Relaxed structures from a DFT study of the etch step *Pt + *OH + HBr(g) → *Pt-Br + H2O(g) (HBr turning OH into H2O; once the site has reacted with 1 HBr) on Pt(111), with a quarter layer of O in fcc hollows (2×2)

They can include metastable forms and reference structures, such as a clean host or a free molecule. Learned potentials proposed many of the starting structures, and made any amorphous part.

A slab (BrHO4Pt64), relaxed in r2SCAN+rVV10 with the first 32 atoms held:
70
Lattice="11.1024 0 0 -5.5512 9.615 0 0 0 22.5" pbc="T T F"
Pt 0 1.603 6
Pt 2.776 1.603 6
Pt 5.551 1.603 6
Pt 8.327 1.603 6
Pt -1.388 4.006 6
Pt 1.388 4.006 6
Pt 4.163 4.006 6
Pt 6.939 4.006 6
Pt -2.776 6.41 6
Pt 0 6.41 6
Pt 2.776 6.41 6
Pt 5.551 6.41 6
Pt -4.163 8.814 6
Pt -1.388 8.814 6
Pt 1.388 8.814 6
Pt 4.163 8.814 6
Pt 1.388 0.801 8.266
Pt 4.163 0.801 8.266
Pt 6.939 0.801 8.266
Pt 9.715 0.801 8.266
Pt 0 3.205 8.266
Pt 2.776 3.205 8.266
Pt 5.551 3.205 8.266
Pt 8.327 3.205 8.266
Pt -1.388 5.609 8.266
Pt 1.388 5.609 8.266
Pt 4.163 5.609 8.266
Pt 6.939 5.609 8.266
Pt -2.776 8.012 8.266
Pt 0 8.012 8.266
Pt 2.776 8.012 8.266
Pt 5.551 8.012 8.266
Pt 5.531 0.003 10.502
Pt 11.1 0.002 10.498
Pt 4.148 2.409 10.535
Pt 9.694 2.384 10.491
Pt -0.012 4.806 10.487
Pt 2.763 4.787 10.501
Pt 5.53 4.797 10.519
Pt 8.298 4.801 10.488
Pt -4.153 7.199 10.493
Pt 1.366 7.208 10.481
Pt 4.199 7.232 10.544
Pt -2.773 9.611 10.503
Pt 2.767 9.61 10.502
Pt 6.917 2.392 10.615
Pt 1.371 2.402 10.651
Pt -1.381 7.196 10.659
Pt -1.46 3.966 12.7
Pt 2.732 6.414 12.693
Pt -4.196 8.785 12.738
Pt 1.359 8.781 12.747
Pt 0.003 1.579 12.846
Pt 4.089 4.007 12.832
Pt -2.761 6.425 12.849
Pt 5.458 6.435 12.832
Pt 2.685 1.596 12.862
Pt 5.562 1.601 12.87
Pt 8.227 1.602 12.866
Pt 6.897 3.928 12.861
Pt 1.287 3.952 12.854
Pt -0.049 6.376 12.899
Pt -1.403 8.726 12.873
Pt 4.119 8.714 12.856
O 4.124 0.77 14.008
O 9.666 0.765 13.995
O 6.905 5.599 13.979
O 0.695 5.176 14.466
H 1.509 5.519 14.876
Br 3.911 4.27 15.249

A slab (BrHO4Pt64), relaxed in r2SCAN+rVV10 with the first 32 atoms held:
70
Lattice="11.1024 0 0 -5.5512 9.615 0 0 0 22.5" pbc="T T F"
Pt 0 1.603 6
Pt 2.776 1.603 6
Pt 5.551 1.603 6
Pt 8.327 1.603 6
Pt -1.388 4.006 6
Pt 1.388 4.006 6
Pt 4.163 4.006 6
Pt 6.939 4.006 6
Pt -2.776 6.41 6
Pt 0 6.41 6
Pt 2.776 6.41 6
Pt 5.551 6.41 6
Pt -4.163 8.814 6
Pt -1.388 8.814 6
Pt 1.388 8.814 6
Pt 4.163 8.814 6
Pt 1.388 0.801 8.266
Pt 4.163 0.801 8.266
Pt 6.939 0.801 8.266
Pt 9.715 0.801 8.266
Pt 0 3.205 8.266
Pt 2.776 3.205 8.266
Pt 5.551 3.205 8.266
Pt 8.327 3.205 8.266
Pt -1.388 5.609 8.266
Pt 1.388 5.609 8.266
Pt 4.163 5.609 8.266
Pt 6.939 5.609 8.266
Pt -2.776 8.012 8.266
Pt 0 8.012 8.266
Pt 2.776 8.012 8.266
Pt 5.551 8.012 8.266
Pt -0.001 0 10.508
Pt 2.775 0.018 10.496
Pt -1.377 2.392 10.502
Pt 4.181 2.404 10.518
Pt -2.772 4.809 10.494
Pt 0.017 4.795 10.475
Pt 2.802 4.793 10.526
Pt 5.561 4.792 10.518
Pt -1.432 7.236 10.54
Pt 1.407 7.202 10.475
Pt 6.923 7.203 10.496
Pt 0.001 9.611 10.494
Pt 2.792 9.612 10.502
Pt 6.961 2.391 10.611
Pt 1.399 2.416 10.658
Pt 4.158 7.196 10.659
Pt -1.341 4.006 12.737
Pt -0.002 6.411 12.686
Pt -4.142 8.801 12.736
Pt 1.412 8.775 12.736
Pt 5.654 1.58 12.85
Pt 4.241 3.961 12.824
Pt -2.674 6.431 12.848
Pt 5.551 6.437 12.849
Pt -1.356 8.715 12.847
Pt 0.073 1.628 12.872
Pt 2.752 1.588 12.85
Pt 8.32 1.607 12.867
Pt 7.01 3.928 12.851
Pt 1.422 3.979 12.874
Pt 2.815 6.394 12.874
Pt 4.178 8.738 12.871
O 4.2 0.756 13.98
O 9.75 0.781 14.018
O 6.996 5.599 13.979
O 1.821 5.356 14.405
H 2.532 4.947 14.955
Br 4.41 3.861 15.285

A slab (BrHO4Pt64), relaxed in r2SCAN+rVV10 with the first 32 atoms held:
70
Lattice="11.1024 0 0 -5.5512 9.615 0 0 0 22.5" pbc="T T F"
Pt 0 1.603 6
Pt 2.776 1.603 6
Pt 5.551 1.603 6
Pt 8.327 1.603 6
Pt -1.388 4.006 6
Pt 1.388 4.006 6
Pt 4.163 4.006 6
Pt 6.939 4.006 6
Pt -2.776 6.41 6
Pt 0 6.41 6
Pt 2.776 6.41 6
Pt 5.551 6.41 6
Pt -4.163 8.814 6
Pt -1.388 8.814 6
Pt 1.388 8.814 6
Pt 4.163 8.814 6
Pt 1.388 0.801 8.266
Pt 4.163 0.801 8.266
Pt 6.939 0.801 8.266
Pt 9.715 0.801 8.266
Pt 0 3.205 8.266
Pt 2.776 3.205 8.266
Pt 5.551 3.205 8.266
Pt 8.327 3.205 8.266
Pt -1.388 5.609 8.266
Pt 1.388 5.609 8.266
Pt 4.163 5.609 8.266
Pt 6.939 5.609 8.266
Pt -2.776 8.012 8.266
Pt 0 8.012 8.266
Pt 2.776 8.012 8.266
Pt 5.551 8.012 8.266
Pt 5.54 0.032 10.486
Pt 8.338 0.032 10.486
Pt -1.388 2.42 10.493
Pt 4.164 2.42 10.493
Pt -2.777 4.827 10.5
Pt 0.018 4.825 10.525
Pt 2.758 4.825 10.525
Pt 5.552 4.827 10.499
Pt 1.388 7.23 10.494
Pt 6.939 7.206 10.506
Pt -2.77 9.608 10.488
Pt 5.545 9.608 10.488
Pt 1.388 2.381 10.563
Pt 6.939 2.436 10.614
Pt -1.371 7.212 10.654
Pt 4.147 7.212 10.653
Pt -1.369 4.068 12.732
Pt 4.145 4.068 12.732
Pt -4.163 8.825 12.736
Pt 1.388 8.927 12.686
Pt 0.047 1.642 12.787
Pt 2.729 1.642 12.787
Pt 1.388 4.021 12.834
Pt 5.598 1.704 12.868
Pt 8.279 1.704 12.867
Pt 6.939 4.009 12.867
Pt -2.711 6.473 12.875
Pt 0.004 6.52 12.897
Pt 2.772 6.52 12.897
Pt 5.487 6.473 12.875
Pt -1.398 8.808 12.851
Pt 4.174 8.808 12.851
O 4.165 0.855 13.988
O 9.713 0.855 13.987
O 6.939 5.662 14.015
O 1.388 6.595 14.462
H 1.388 5.734 14.94
Br 1.387 3.566 15.26

A slab (BrHO4Pt64), relaxed in r2SCAN+rVV10 with the first 32 atoms held:
70
Lattice="11.1024 0 0 -5.5512 9.615 0 0 0 25" pbc="T T F"
Pt 0 1.603 6
Pt 2.776 1.603 6
Pt 5.551 1.603 6
Pt 8.327 1.603 6
Pt -1.388 4.006 6
Pt 1.388 4.006 6
Pt 4.163 4.006 6
Pt 6.939 4.006 6
Pt -2.776 6.41 6
Pt 0 6.41 6
Pt 2.776 6.41 6
Pt 5.551 6.41 6
Pt -4.163 8.814 6
Pt -1.388 8.814 6
Pt 1.388 8.814 6
Pt 4.163 8.814 6
Pt 1.388 0.801 8.266
Pt 4.163 0.801 8.266
Pt 6.939 0.801 8.266
Pt 9.715 0.801 8.266
Pt 0 3.205 8.266
Pt 2.776 3.205 8.266
Pt 5.551 3.205 8.266
Pt 8.327 3.205 8.266
Pt -1.388 5.609 8.266
Pt 1.388 5.609 8.266
Pt 4.163 5.609 8.266
Pt 6.939 5.609 8.266
Pt -2.776 8.012 8.266
Pt 0 8.012 8.266
Pt 2.776 8.012 8.266
Pt 5.551 8.012 8.266
Pt -0.002 0.002 10.498
Pt 5.532 0.003 10.502
Pt 4.149 2.409 10.535
Pt 9.694 2.384 10.491
Pt -0.012 4.806 10.487
Pt 2.763 4.787 10.501
Pt 5.53 4.797 10.519
Pt 8.298 4.8 10.488
Pt -4.153 7.199 10.494
Pt 1.366 7.208 10.481
Pt 4.199 7.232 10.544
Pt -2.773 9.61 10.503
Pt 2.768 9.61 10.502
Pt 6.918 2.392 10.615
Pt 1.372 2.401 10.65
Pt -1.381 7.196 10.659
Pt -1.459 3.966 12.7
Pt 2.732 6.414 12.693
Pt -4.196 8.786 12.738
Pt 1.36 8.781 12.747
Pt 0.003 1.579 12.847
Pt 4.09 4.007 12.833
Pt -2.76 6.425 12.849
Pt 5.459 6.436 12.832
Pt 2.685 1.596 12.862
Pt 5.563 1.601 12.87
Pt 8.229 1.602 12.866
Pt 6.898 3.928 12.86
Pt 1.288 3.952 12.854
Pt -0.048 6.376 12.899
Pt -1.403 8.726 12.873
Pt 4.119 8.714 12.855
O 4.125 0.769 14.008
O 9.668 0.764 13.997
O 6.904 5.598 13.978
O 0.695 5.177 14.465
H 1.51 5.519 14.876
Br 3.912 4.271 15.249

A slab (Br2H2O4Pt64), relaxed in r2SCAN+rVV10 with the first 32 atoms held:
72
Lattice="11.1024 0 0 -5.5512 9.615 0 0 0 25" pbc="T T F"
Pt 0 1.603 6
Pt 2.776 1.603 6
Pt 5.551 1.603 6
Pt 8.327 1.603 6
Pt -1.388 4.006 6
Pt 1.388 4.006 6
Pt 4.163 4.006 6
Pt 6.939 4.006 6
Pt -2.776 6.41 6
Pt 0 6.41 6
Pt 2.776 6.41 6
Pt 5.551 6.41 6
Pt -4.163 8.814 6
Pt -1.388 8.814 6
Pt 1.388 8.814 6
Pt 4.163 8.814 6
Pt 1.388 0.801 8.266
Pt 4.163 0.801 8.266
Pt 6.939 0.801 8.266
Pt 9.715 0.801 8.266
Pt 0 3.205 8.266
Pt 2.776 3.205 8.266
Pt 5.551 3.205 8.266
Pt 8.327 3.205 8.266
Pt -1.388 5.609 8.266
Pt 1.388 5.609 8.266
Pt 4.163 5.609 8.266
Pt 6.939 5.609 8.266
Pt -2.776 8.012 8.266
Pt 0 8.012 8.266
Pt 2.776 8.012 8.266
Pt 5.551 8.012 8.266
Pt -0.001 0.004 10.49
Pt 4.142 2.404 10.53
Pt 9.696 2.383 10.484
Pt -0.009 4.805 10.484
Pt 2.76 4.779 10.494
Pt 5.526 4.793 10.516
Pt 8.3 4.799 10.488
Pt -4.153 7.2 10.493
Pt 1.362 7.219 10.496
Pt 4.202 7.224 10.54
Pt -2.771 9.611 10.5
Pt -0.013 9.608 10.516
Pt 2.756 9.603 10.501
Pt 6.912 2.397 10.613
Pt 1.366 2.398 10.664
Pt -1.388 7.192 10.664
Pt -1.46 3.96 12.702
Pt 2.734 6.388 12.679
Pt -4.201 8.786 12.739
Pt 8.23 1.61 12.826
Pt 4.086 3.999 12.838
Pt 5.461 6.425 12.829
Pt 4.13 8.707 12.806
Pt 1.351 8.772 12.818
Pt -0.004 1.574 12.853
Pt 2.679 1.592 12.87
Pt 5.548 1.611 12.856
Pt 6.894 3.933 12.858
Pt 1.284 3.951 12.861
Pt -2.774 6.418 12.852
Pt -0.069 6.357 12.893
Pt -1.423 8.722 12.875
O 9.636 0.742 14.014
O 4.125 0.769 14.011
O 6.897 5.594 13.992
O 0.698 5.179 14.475
H 1.523 5.523 14.865
Br 3.914 4.261 15.261
H 2.834 9.552 15.362
Br 1.563 8.875 15.503

A slab (Br2H2O4Pt64), relaxed in r2SCAN+rVV10 with the first 32 atoms held:
72
Lattice="11.1024 0 0 -5.5512 9.615 0 0 0 25" pbc="T T F"
Pt 0 1.603 6
Pt 2.776 1.603 6
Pt 5.551 1.603 6
Pt 8.327 1.603 6
Pt -1.388 4.006 6
Pt 1.388 4.006 6
Pt 4.163 4.006 6
Pt 6.939 4.006 6
Pt -2.776 6.41 6
Pt 0 6.41 6
Pt 2.776 6.41 6
Pt 5.551 6.41 6
Pt -4.163 8.814 6
Pt -1.388 8.814 6
Pt 1.388 8.814 6
Pt 4.163 8.814 6
Pt 1.388 0.801 8.266
Pt 4.163 0.801 8.266
Pt 6.939 0.801 8.266
Pt 9.715 0.801 8.266
Pt 0 3.205 8.266
Pt 2.776 3.205 8.266
Pt 5.551 3.205 8.266
Pt 8.327 3.205 8.266
Pt -1.388 5.609 8.266
Pt 1.388 5.609 8.266
Pt 4.163 5.609 8.266
Pt 6.939 5.609 8.266
Pt -2.776 8.012 8.266
Pt 0 8.012 8.266
Pt 2.776 8.012 8.266
Pt 5.551 8.012 8.266
Pt 11.095 0.001 10.496
Pt 4.142 2.407 10.524
Pt 9.698 2.38 10.485
Pt -0.007 4.801 10.481
Pt 2.762 4.784 10.498
Pt 5.525 4.795 10.518
Pt 8.3 4.797 10.486
Pt 1.365 7.22 10.5
Pt 4.199 7.228 10.546
Pt 6.945 7.199 10.493
Pt -2.776 9.611 10.495
Pt -0.013 9.608 10.504
Pt 2.758 9.601 10.513
Pt 6.918 2.397 10.611
Pt 1.372 2.396 10.663
Pt -1.39 7.186 10.655
Pt -1.459 3.96 12.701
Pt 2.734 6.391 12.69
Pt -4.201 8.784 12.74
Pt 5.554 1.612 12.827
Pt 8.236 1.61 12.845
Pt 4.087 3.997 12.838
Pt -2.776 6.416 12.847
Pt 5.456 6.427 12.835
Pt -1.424 8.719 12.837
Pt 1.349 8.772 12.821
Pt 0.002 1.573 12.85
Pt 2.685 1.588 12.868
Pt 1.286 3.948 12.861
Pt 6.896 3.934 12.857
Pt -0.068 6.351 12.883
Pt 4.123 8.706 12.851
O 4.154 0.75 14.025
O 9.66 0.761 13.994
O 6.899 5.593 13.991
O 0.686 5.172 14.472
H 1.504 5.523 14.868
Br 3.923 4.213 15.266
H -0.094 9.609 15.38
Br 1.185 8.945 15.513

A slab (Br2H2O4Pt64), relaxed in r2SCAN+rVV10 with the first 32 atoms held:
72
Lattice="11.1024 0 0 -5.5512 9.615 0 0 0 25" pbc="T T F"
Pt 0 1.603 6
Pt 2.776 1.603 6
Pt 5.551 1.603 6
Pt 8.327 1.603 6
Pt -1.388 4.006 6
Pt 1.388 4.006 6
Pt 4.163 4.006 6
Pt 6.939 4.006 6
Pt -2.776 6.41 6
Pt 0 6.41 6
Pt 2.776 6.41 6
Pt 5.551 6.41 6
Pt -4.163 8.814 6
Pt -1.388 8.814 6
Pt 1.388 8.814 6
Pt 4.163 8.814 6
Pt 1.388 0.801 8.266
Pt 4.163 0.801 8.266
Pt 6.939 0.801 8.266
Pt 9.715 0.801 8.266
Pt 0 3.205 8.266
Pt 2.776 3.205 8.266
Pt 5.551 3.205 8.266
Pt 8.327 3.205 8.266
Pt -1.388 5.609 8.266
Pt 1.388 5.609 8.266
Pt 4.163 5.609 8.266
Pt 6.939 5.609 8.266
Pt -2.776 8.012 8.266
Pt 0 8.012 8.266
Pt 2.776 8.012 8.266
Pt 5.551 8.012 8.266
Pt -0.003 0.008 10.497
Pt 2.778 0.008 10.497
Pt 5.546 0 10.494
Pt 8.331 0.001 10.495
Pt -1.391 2.413 10.522
Pt 4.165 2.413 10.521
Pt -2.765 4.809 10.506
Pt -0.003 4.787 10.541
Pt 2.778 4.787 10.541
Pt 5.54 4.809 10.506
Pt 1.388 7.201 10.474
Pt 6.938 7.201 10.496
Pt 1.387 2.389 10.624
Pt 6.939 2.4 10.596
Pt -1.417 7.231 10.565
Pt 4.192 7.231 10.565
Pt -4.164 8.805 12.736
Pt 0.055 1.615 12.832
Pt 2.719 1.615 12.831
Pt 5.607 1.604 12.84
Pt 8.269 1.604 12.841
Pt 6.938 3.959 12.812
Pt 0.039 6.426 12.778
Pt 2.735 6.426 12.778
Pt -2.7 6.462 12.835
Pt 5.474 6.462 12.835
Pt -1.371 8.727 12.85
Pt 1.387 8.794 12.752
Pt -1.394 4.015 12.853
Pt 4.169 4.015 12.852
Pt 1.387 4.07 12.874
Pt 4.145 8.728 12.85
O 6.938 5.634 13.938
O 4.166 0.778 13.976
O 9.711 0.778 13.977
O 1.383 4.334 15.008
Br -1.668 3.905 15.296
Br 4.436 3.907 15.295
H 0.566 3.948 15.393
H 2.197 3.945 15.395

A slab (Br2O3Pt64), relaxed in r2SCAN+rVV10 with the first 32 atoms held:
69
Lattice="11.1024 0 0 -5.5512 9.615 0 0 0 25" pbc="T T F"
Pt 0 1.603 6
Pt 2.776 1.603 6
Pt 5.551 1.603 6
Pt 8.327 1.603 6
Pt -1.388 4.006 6
Pt 1.388 4.006 6
Pt 4.163 4.006 6
Pt 6.939 4.006 6
Pt -2.776 6.41 6
Pt 0 6.41 6
Pt 2.776 6.41 6
Pt 5.551 6.41 6
Pt -4.163 8.814 6
Pt -1.388 8.814 6
Pt 1.388 8.814 6
Pt 4.163 8.814 6
Pt 1.388 0.801 8.266
Pt 4.163 0.801 8.266
Pt 6.939 0.801 8.266
Pt 9.715 0.801 8.266
Pt 0 3.205 8.266
Pt 2.776 3.205 8.266
Pt 5.551 3.205 8.266
Pt 8.327 3.205 8.266
Pt -1.388 5.609 8.266
Pt 1.388 5.609 8.266
Pt 4.163 5.609 8.266
Pt 6.939 5.609 8.266
Pt -2.776 8.012 8.266
Pt 0 8.012 8.266
Pt 2.776 8.012 8.266
Pt 5.551 8.012 8.266
Pt 2.781 0.009 10.5
Pt 5.551 0.014 10.5
Pt 8.331 0.01 10.502
Pt 11.097 0.001 10.492
Pt 4.167 2.423 10.529
Pt 9.706 2.411 10.505
Pt -2.755 4.801 10.538
Pt 0.001 4.814 10.489
Pt 5.537 4.81 10.52
Pt 1.396 7.218 10.479
Pt 6.939 7.196 10.499
Pt 1.389 2.377 10.584
Pt 6.933 2.416 10.61
Pt 2.754 4.789 10.554
Pt -1.422 7.242 10.57
Pt 4.191 7.225 10.576
Pt -4.164 8.815 12.739
Pt 0.048 1.608 12.782
Pt 2.709 1.637 12.829
Pt -1.418 4.069 12.791
Pt 1.416 4.111 12.83
Pt 0.041 6.463 12.763
Pt 2.74 6.455 12.811
Pt 5.487 6.474 12.847
Pt 1.39 8.823 12.761
Pt 5.604 1.637 12.864
Pt 8.265 1.643 12.86
Pt 4.151 4.039 12.856
Pt 6.928 3.969 12.866
Pt -2.703 6.494 12.865
Pt 4.142 8.738 12.857
Pt -1.371 8.759 12.853
O 4.153 0.81 13.979
O 9.709 0.801 13.967
O 6.945 5.648 13.97
Br -0.044 4.01 14.923
Br 4.08 4.127 15.271

A slab (Br2O3Pt64), relaxed in r2SCAN+rVV10 with the first 32 atoms held:
69
Lattice="11.1024 0 0 -5.5512 9.615 0 0 0 25" pbc="T T F"
Pt 0 1.603 6
Pt 2.776 1.603 6
Pt 5.551 1.603 6
Pt 8.327 1.603 6
Pt -1.388 4.006 6
Pt 1.388 4.006 6
Pt 4.163 4.006 6
Pt 6.939 4.006 6
Pt -2.776 6.41 6
Pt 0 6.41 6
Pt 2.776 6.41 6
Pt 5.551 6.41 6
Pt -4.163 8.814 6
Pt -1.388 8.814 6
Pt 1.388 8.814 6
Pt 4.163 8.814 6
Pt 1.388 0.801 8.266
Pt 4.163 0.801 8.266
Pt 6.939 0.801 8.266
Pt 9.715 0.801 8.266
Pt 0 3.205 8.266
Pt 2.776 3.205 8.266
Pt 5.551 3.205 8.266
Pt 8.327 3.205 8.266
Pt -1.388 5.609 8.266
Pt 1.388 5.609 8.266
Pt 4.163 5.609 8.266
Pt 6.939 5.609 8.266
Pt -2.776 8.012 8.266
Pt 0 8.012 8.266
Pt 2.776 8.012 8.266
Pt 5.551 8.012 8.266
Pt 2.783 0.003 10.486
Pt 5.558 0.005 10.503
Pt 11.09 0.004 10.504
Pt 4.167 2.41 10.527
Pt 9.715 2.398 10.5
Pt 0.002 4.843 10.528
Pt 2.78 4.793 10.49
Pt 5.548 4.792 10.525
Pt 8.324 4.8 10.501
Pt -4.157 7.201 10.498
Pt 1.386 7.211 10.492
Pt 2.754 9.598 10.545
Pt 1.379 2.368 10.573
Pt 6.949 2.401 10.612
Pt -1.41 7.22 10.583
Pt 4.207 7.227 10.569
Pt 2.773 6.361 12.741
Pt -4.164 8.81 12.739
Pt 2.704 1.634 12.841
Pt -1.37 3.985 12.763
Pt 1.388 4.005 12.799
Pt 4.16 3.999 12.831
Pt -2.696 6.434 12.832
Pt 5.513 6.436 12.841
Pt -1.408 8.753 12.778
Pt 1.453 8.804 12.801
Pt 0.07 1.638 12.86
Pt 5.615 1.619 12.861
Pt 8.296 1.637 12.876
Pt 6.965 3.938 12.869
Pt 0.048 6.313 12.861
Pt 4.195 8.718 12.867
O 4.157 0.787 13.955
O 9.738 0.787 13.988
O 6.97 5.61 13.977
Br 0.718 7.627 14.933
Br 3.835 4.222 15.225

A slab (Br2O3Pt64), relaxed in r2SCAN+rVV10 with the first 32 atoms held:
69
Lattice="11.1024 0 0 -5.5512 9.615 0 0 0 25" pbc="T T F"
Pt 0 1.602 6
Pt 2.776 1.602 6
Pt 5.551 1.602 6
Pt 8.327 1.602 6
Pt -1.388 4.006 6
Pt 1.388 4.006 6
Pt 4.163 4.006 6
Pt 6.939 4.006 6
Pt -2.776 6.41 6
Pt 0 6.41 6
Pt 2.776 6.41 6
Pt 5.551 6.41 6
Pt -4.163 8.814 6
Pt -1.388 8.814 6
Pt 1.388 8.814 6
Pt 4.163 8.814 6
Pt 1.388 0.801 8.266
Pt 4.163 0.801 8.266
Pt 6.939 0.801 8.266
Pt 9.715 0.801 8.266
Pt 0 3.205 8.266
Pt 2.776 3.205 8.266
Pt 5.551 3.205 8.266
Pt 8.327 3.205 8.266
Pt -1.388 5.609 8.266
Pt 1.388 5.609 8.266
Pt 4.163 5.609 8.266
Pt 6.939 5.609 8.266
Pt -2.776 8.012 8.266
Pt 0 8.012 8.266
Pt 2.776 8.012 8.266
Pt 5.551 8.012 8.266
Pt 2.792 0.004 10.499
Pt 5.556 0 10.499
Pt 8.323 0 10.499
Pt 11.087 0.004 10.499
Pt -1.394 2.427 10.542
Pt 4.17 2.427 10.542
Pt -0.011 4.81 10.486
Pt 2.786 4.81 10.486
Pt 5.556 4.798 10.502
Pt 8.322 4.799 10.502
Pt 6.939 7.208 10.472
Pt 1.388 2.346 10.562
Pt 6.939 2.387 10.613
Pt -1.4 7.233 10.58
Pt 1.388 7.173 10.581
Pt 4.176 7.233 10.58
Pt 1.388 4.002 12.711
Pt -4.163 8.817 12.733
Pt -1.372 3.939 12.801
Pt 4.149 3.939 12.801
Pt -2.738 6.454 12.768
Pt 5.514 6.453 12.767
Pt -1.383 8.736 12.834
Pt 4.16 8.736 12.835
Pt 1.389 8.815 12.775
Pt 0.074 1.611 12.871
Pt 2.703 1.611 12.871
Pt 5.611 1.6 12.882
Pt 8.268 1.6 12.883
Pt 6.939 3.929 12.86
Pt 0.054 6.403 12.871
Pt 2.725 6.402 12.873
O 6.939 5.61 13.942
O 4.159 0.769 13.994
O 9.72 0.769 13.994
Br -0.729 5.156 14.949
Br 3.503 5.153 14.951

A slab (Br2O3Pt64), relaxed in r2SCAN+rVV10 with the first 32 atoms held:
69
Lattice="11.1024 0 0 -5.5512 9.615 0 0 0 25" pbc="T T F"
Pt 0 1.603 6
Pt 2.776 1.603 6
Pt 5.551 1.603 6
Pt 8.327 1.603 6
Pt -1.388 4.006 6
Pt 1.388 4.006 6
Pt 4.163 4.006 6
Pt 6.939 4.006 6
Pt -2.776 6.41 6
Pt 0 6.41 6
Pt 2.776 6.41 6
Pt 5.551 6.41 6
Pt -4.163 8.814 6
Pt -1.388 8.814 6
Pt 1.388 8.814 6
Pt 4.163 8.814 6
Pt 1.388 0.801 8.266
Pt 4.163 0.801 8.266
Pt 6.939 0.801 8.266
Pt 9.715 0.801 8.266
Pt 0 3.205 8.266
Pt 2.776 3.205 8.266
Pt 5.551 3.205 8.266
Pt 8.327 3.205 8.266
Pt -1.388 5.609 8.266
Pt 1.388 5.609 8.266
Pt 4.163 5.609 8.266
Pt 6.939 5.609 8.266
Pt -2.776 8.012 8.266
Pt 0 8.012 8.266
Pt 2.776 8.012 8.266
Pt 5.551 8.012 8.266
Pt -0.001 0.004 10.494
Pt 2.78 0.002 10.5
Pt 5.547 0.004 10.498
Pt 8.335 0.006 10.491
Pt -1.389 2.409 10.52
Pt 4.165 2.398 10.498
Pt -2.771 4.803 10.52
Pt -0.016 4.797 10.524
Pt 2.767 4.81 10.486
Pt 5.56 4.811 10.491
Pt -4.16 7.206 10.495
Pt 1.387 7.203 10.485
Pt 1.392 2.39 10.618
Pt 6.935 2.401 10.613
Pt -1.398 7.221 10.614
Pt 4.173 7.216 10.61
Pt 4.165 4.004 12.724
Pt -4.154 8.816 12.741
Pt 1.387 8.815 12.725
Pt -1.394 4.002 12.836
Pt 1.405 3.966 12.81
Pt -0.022 6.442 12.803
Pt 2.827 6.439 12.811
Pt 5.512 6.447 12.843
Pt 4.177 8.76 12.843
Pt 0.057 1.615 12.855
Pt 2.733 1.623 12.859
Pt 5.599 1.629 12.866
Pt 8.268 1.612 12.852
Pt 6.918 3.949 12.851
Pt -2.732 6.452 12.856
Pt -1.387 8.762 12.861
O 4.167 0.802 14.01
O 9.713 0.786 13.991
O 6.927 5.614 13.99
Br 1.501 5.651 14.8
Br -1.535 3.92 15.264

A slab (Br2O3Pt64), relaxed in r2SCAN+rVV10 with the first 32 atoms held:
69
Lattice="11.1024 0 0 -5.5512 9.615 0 0 0 25" pbc="T T F"
Pt 0 1.603 6
Pt 2.776 1.603 6
Pt 5.551 1.603 6
Pt 8.327 1.603 6
Pt -1.388 4.006 6
Pt 1.388 4.006 6
Pt 4.163 4.006 6
Pt 6.939 4.006 6
Pt -2.776 6.41 6
Pt 0 6.41 6
Pt 2.776 6.41 6
Pt 5.551 6.41 6
Pt -4.163 8.814 6
Pt -1.388 8.814 6
Pt 1.388 8.814 6
Pt 4.163 8.814 6
Pt 1.388 0.801 8.266
Pt 4.163 0.801 8.266
Pt 6.939 0.801 8.266
Pt 9.715 0.801 8.266
Pt 0 3.205 8.266
Pt 2.776 3.205 8.266
Pt 5.551 3.205 8.266
Pt 8.327 3.205 8.266
Pt -1.388 5.609 8.266
Pt 1.388 5.609 8.266
Pt 4.163 5.609 8.266
Pt 6.939 5.609 8.266
Pt -2.776 8.012 8.266
Pt 0 8.012 8.266
Pt 2.776 8.012 8.266
Pt 5.551 8.012 8.266
Pt 2.777 0.004 10.494
Pt 5.544 0.006 10.491
Pt 8.332 0.004 10.497
Pt 11.098 0.001 10.5
Pt 4.165 2.409 10.521
Pt 9.713 2.398 10.497
Pt 0.009 4.81 10.486
Pt 2.792 4.797 10.523
Pt 5.547 4.803 10.519
Pt 8.318 4.811 10.491
Pt 1.389 7.203 10.484
Pt 6.935 7.206 10.495
Pt 1.383 2.39 10.619
Pt 6.944 2.4 10.612
Pt -1.397 7.216 10.61
Pt 4.174 7.222 10.613
Pt -1.389 4.004 12.723
Pt -4.172 8.815 12.741
Pt 1.389 8.814 12.725
Pt 6.959 3.947 12.849
Pt 1.371 3.964 12.811
Pt 4.169 4.004 12.835
Pt -2.735 6.447 12.842
Pt -0.05 6.44 12.809
Pt 2.797 6.443 12.803
Pt -1.4 8.76 12.843
Pt 0.041 1.62 12.859
Pt 2.717 1.614 12.853
Pt 5.611 1.611 12.851
Pt 8.28 1.628 12.865
Pt 5.506 6.452 12.855
Pt 4.163 8.761 12.863
O 4.164 0.787 13.989
O 9.71 0.801 14.014
O 6.952 5.613 13.985
Br 1.269 5.642 14.801
Br 4.312 3.939 15.263
